Compound; Symmetry; Method; Calculated band gap E_g [eV]
BaScF6; R-3m; DFT-HSE06; 0.0